Simulation summary

Task: estimate the DFT (PBEsol) result for wurtzite AlN:Y with 8.33% cation substitution and Y columns running along the c axis (no applied stress, Al44Y4N48 supercell, polarity inversion in 48 f.u. via the lowest-energy unconstrained route found) (remark: not checked against measurements).
Answer: barrier height for polarization switching 82.1 meV per formula unit

Task: estimate the HSE06 on r2SCAN geometries result for the I1 stacking fault on (0001) in gallium mononitride (#186) (ε⊥ = −3% (tension positive), energies as enthalpies at the resulting constant normal stress, period 48 Å) (remark: not checked against measurements).
Answer: calculated decrease in band gap 0.030 eV, valence-band offset relative to the perfect crystal (positive when the edge is higher) 0.006 eV, conduction band minimum relative to that of the pristine bulk -0.023 eV and calculated band gap of the unfaulted crystal 3.404 eV

Q: What does dielectric-dependent range-separated hybrid r2SCAN give for Al on S's site in free-standing monolayer 1T-SnS2 (remark: the same atoms are lower as another defect; such values missed their lab check)?
A: The acceptor ionization energy (0/−1) is 2.92 eV, the (0/−1) thermodynamic transition level below the conduction band edge is 0.66 eV, the (0/-1) charge transition level relative to the vacuum level is -5.10 eV, the (−1/−2) thermodynamic transition level above the valence band edge is 3.31 eV, the (−1/−2) thermodynamic transition level below the conduction band edge is 0.27 eV and the (-1/-2) charge transition level relative to the vacuum level is -4.71 eV.

Q: What does HSE06 on r2SCAN geometries give for an O atom (bonded to 3 In; 3.69 Å from the defect) at interstitial H (charge -1; as H on metal; nearest metals Ga at 1.9 Å, In at 2.0 Å, Zn at 2.5 Å, In at 3.0 Å and In at 3.1 Å) in amorphous In-Ga-Zn oxide (In:Ga:Zn = 2:1:1) (remark: such values missed their lab check; a learned potential made the glass; usually not the lowest form at this charge)?
A: The C_Q(¹⁷O) is 4.89 MHz.

Task: estimate the r2SCAN on r2SCAN+rVV10 geometries result for a surface Ru atom (bonded to 9 Ru, and to Ti and I of the adsorbate; level with the adsorbate-free surface's top heavy atom; one of 3 alike) beside reacted TiI4 (split into I3Ti (on Ru) and I (on Ru)) on clean Ru(0001) (adsorbate coverage of 0.99 per nm²) (remark: other products may be lower).
Answer: ground-state Bader charge of Ru -0.17 e, Bader charge on core-ionised Ru, counting the hole's positive charge -0.42 e and CLS_max − CLS_min for Ru 3d5/2 over like atoms (initial state) 0.06 eV

Q: What does HSE06 on r2SCAN+rVV10 geometries give for layered hexagonal (held flat) Al0.67Sc0.33N with compensating vacancies on 4.17% of the cation sites and compensating vacancies on 4.17% of the N sites (stress-free, Al30Sc16N46 SQS supercell, one configuration) (remark: not checked against measurements)?
A: The energy relative to the wurtzite-type (B4) structure is 47.2 meV per formula unit.

Task: estimate the DFT (PBEsol) result for the Σ35 (513)[11-2] symmetric tilt grain boundary in fcc Cu (remark: not checked against measurements).
Answer: interfacial work of separation 3.18 J m-2

Q: What does ωB97M-V/SMD//B3LYP-D4 give for the fifth transition state in the aqueous cleavage of the Ge-O bond of GeF3-OSiH3 (a cluster model of SiGe's oxide) by H3PO4 (3 further explicit waters, etchant at 1 mol/L, associative path; at this point: Ge-O breaks)?
A: The Wiberg bond index of the Ge–O bond to the leaving group is 0.06, the IAO charge on the central Ge atom is 1.87 e and the IAO charge on the leaving O is -0.86 e.

Task: estimate the r2SCAN on HSE06 geometries result for a substitutional Sb impurity at the Al site in sapphire (aluminium oxide) (charge -1, spin 1/2, about C3 symmetry, nucleus: O with 3 Al at 1.80 to 1.90 Å, 2.61 Å from the atom with the most spin, mean of 3 alike).
Answer: ¹⁷O quadrupolar coupling constant CQ 2.80 MHz and integrated spin magnetization in the atom's Voronoi volume 0.059 electrons

Q: What does r2SCAN on HSE06 geometries give for Cl on C's site next to interstitial H in 4H-SiC (P63mc) (4H polytype, charge -1, spin 1/2, on the hexagonal site of C, about C1 symmetry, nucleus: C with 4 Si at 1.87 to 1.89 Å, 4.39 Å from the atom with the most spin)?
A: The integrated spin magnetization in the atom's Voronoi volume is 0.015 electrons.

Task: estimate the r2SCAN with HSE06 band edges result for Si on Y's site in rhombohedral YOF (R-3m) (in the growth that favours it most, with chemical potentials relative to the elements of 0 eV for Si and -2.84 eV for Y) (remark: not checked against measurements).
Answer: defect formation energy of the +1 charge state for EF at the valence band edge -2.45 eV, defect formation energy of the -1 charge state for EF at the valence band edge 8.34 eV and formation energy for EF in the middle of the band gap 0.87 eV

Q: What does transition-state theory on rev-vdW-DF2//r2SCAN+rVV10 give for the reaction Bi (second layer) + Ge (top layer) → Bi (top layer) + Ge (second layer) (direct exchange between the top two layers; the two bonded atoms swap places directly, with no adatom or vacancy to help) on clean Si(001)-2×1, with its top layer of Ge (2.36 nm² cell) (remark: not checked against measurements)?
A: The log10 of the rate coefficient for crossing the barrier, in s⁻¹, at 400 °C is 9.1, the log10 of the rate coefficient for crossing the barrier, in s⁻¹, at 600 °C is 10.0, the log10 of the rate coefficient for crossing the barrier, in s⁻¹, at 800 °C is 10.6 and the log10 of the rate coefficient for crossing the barrier, in s⁻¹, at 1000 °C is 11.0.

Task: estimate the r2SCAN+rVV10 result for Mg and Ti co-doped wurtzite AlN (4.17% and 4.17% of cation sites, respectively) (stress-free, Al44Mg2Ti2N48 SQS supercell, one configuration, monodomain).
Answer: clamped-ion piezoelectric coefficient e33 -0.47 C/m², internal-strain contribution to the piezoelectric constant e33 2.07 C/m² and C33 at fixed internal atomic coordinates 453 GPa

Task: estimate the ωB97M-V//ωB97X-D3(BJ) result for the gas-phase protolysis MoF6 + CH3OH → Mo(CH3O)F5 + HF (remark: this method missed its lab check on transition metals' reaction enthalpies).
Answer: ΔH of reaction at 298 K -30.5 kJ mol⁻¹, reaction Gibbs energy ΔrG at 100 °C and 1 bar -33.2 kJ mol⁻¹, reaction Gibbs energy ΔrG at 200 °C and 1 bar -33.7 kJ mol⁻¹, reaction Gibbs energy ΔrG at 300 °C and 1 bar -34.2 kJ mol⁻¹ and reaction Gibbs energy ΔrG at 400 °C and 1 bar -34.8 kJ mol⁻¹

Q: What does r2SCAN meta-GGA give for a Ga atom (bonded to 4 O; 3.71 Å from the defect) at an O vacancy (charge 0; the missing O was bonded to 1 In and 3 Zn; nearest metals In at 1.4 Å, Zn at 1.7 Å, Zn at 2.1 Å, Zn at 2.4 Å and Ga at 3.7 Å) in a-InGaZnO4 cooled at a rate of 270 × 10¹² K/s (remark: not checked against measurements; a learned potential made the glass; with the core hole its sign may differ)?
A: The initial-state ΔBE(Ga 1s) vs. the Ga mean in the defect-free film is 0.33 eV and the defect-induced initial-state shift in the Ga 1s binding energy of the same atom is 0.20 eV.

Q: What does r2SCAN on r2SCAN+rVV10 geometries give for a C atom (in C4F5; bonded to 2 C and F; C-C 1.35 to 1.43 Å, C-F 1.36 Å) of reacted hexafluorobutadiene (split into C4F5 (on N) and F (on Si)) on a-Si3N4 with 4.3 NH2/nm² and 4.3 NH/nm² (adsorbate coverage of 0.86 per nm²) (remark: one small patch, and a learned potential made the glass; the surface is metastable, as it has a lower form; other products may be lower)?
A: The ground-state Bader charge of C is 0.68 e, the Bader charge on core-ionised C, counting the hole's positive charge is -0.57 e and the increase in the adsorbate's Bader electron population with the core hole (an overestimate of the charge transfer) is 0.36.

Task: estimate the PBE0-D3(BJ)//ωB97X-D3(BJ) result for the gas-phase dissociative ionization e⁻ + HfCpMe3 → HfMe3 + Cp⁺ + 2 e⁻ (remark: not checked against measurements).
Answer: thermodynamic threshold (T = 0 K) 12.82 eV

Q: What does r2SCAN meta-GGA give for a freestanding [110]-oriented nanowire, 1.55 nm in diameter, of scandium trialuminide (#221) (64 atoms per unit cell, composition Al48Sc16)?
A: The bond deficit of the ideal cut normalised to the bulk bond count (r_cut = 3.47 Å) is 17 % and the fraction of atoms with CN < CN_bulk in the ideal bulk-truncated structure is 53 %.

Q: What does scalar-relativistic r2SCAN give for the isolated neutral Cu–Cu diatomic system (lowest electronic state found, relative to the separated-atom limit) (remark: not checked against measurements)?
A: The V(r = 0.6 Å) is 686.6 eV, the V(r = 0.7 Å) is 406.6 eV, the V(r = 0.8 Å) is 243.3 eV, the V(r = 0.9 Å) is 145.0 eV, the V(r = 1 Å) is 87.56 eV and the V(r = 1.1 Å) is 53.26 eV.

Q: What does r2SCAN with a full core hole give for an O atom (neighbours In at 2.04 Å (which has 4 O), In at 2.08 Å (6 O), In at 2.15 Å (5 O); 2.31 Å from the defect) at an O vacancy (charge 0; the missing O was bonded to 4 In; nearest metals In at 1.8 Å, In at 2.0 Å, In at 2.6 Å, In at 3.0 Å and In at 3.7 Å) in amorphous form of In2O3 (convolved with a 1 eV broadening function, energies calibrated on the observed peak of ZnO) (remark: such values missed their lab check; a learned potential made the glass; it may ionize in a larger cell)?
A: The O K-edge onset energy (σ = 0.25 Mb) is 530.98 eV, the O K-edge absorption centroid position in the 528–548 eV window is 538.23 eV, the location of the 1st of 4 maxima in the O K-edge absorption cross-section is 532.7 eV, the O K-edge absorption peak energy (2nd of 4 peaks) is 534.4 eV, the O K-edge absorption peak energy (3rd of 4 peaks) is 537.3 eV and the E_peak (O K-edge XAS, peak 4 of 4) is 539.8 eV.

Task: estimate the r2SCAN meta-GGA result for the β-Sn symmetric tilt GB (rotation axis [1-10], GB plane (221)) (remark: this method missed its lab check; r2SCAN puts another bulk phase lower; the boundary is a wide layer).
Answer: grain boundary formation energy 0.251 J m-2 and excess volume per unit area 0.42 Å

Task: estimate the rev-vdW-DF2 on r2SCAN+rVV10 geometries result for one HCl molecule in H12Si108 model of a-Si:H with 10% H (at the minimum-energy site of one simulation cell, centre 2.78 Å from the closest atom of the guest-free glass, closest contact H···Si = 2.07 Å) (remark: not checked against measurements; a learned potential made the glass; for the intact gas, which may also react with the glass).
Answer: dissolution energy (referenced to the free gas, negative if favorable) 0.23 eV

Q: What does r2SCAN meta-GGA give for the 3C polytype of SiC (F-43m) with boron substituting for 3.12% of the silicon at a dopant density of 1.5×10²¹ cm⁻³ (neutral dopants arranged periodically, fixed undoped r2SCAN cell, without spin-orbit interaction) (remark: the same calculation in HSE06 missed its lab check)?
A: The optical hole mass with EF shifted rigidly in the undoped host bands to give the same hole count is 0.711 m_0 and the unscreened Drude plasma frequency of the pure host with equivalent rigid-band hole doping is 1.71 eV.

Task: estimate the RPBE//rev-vdW-DF2 result for AlBr2Cl* -> AlBrCl* + Br* on γ-TiAl(110) with Al termination (remark: this method puts whole depositions too far uphill).
Answer: surface reaction energy ΔE, each adsorbate in its own cell 0.01 eV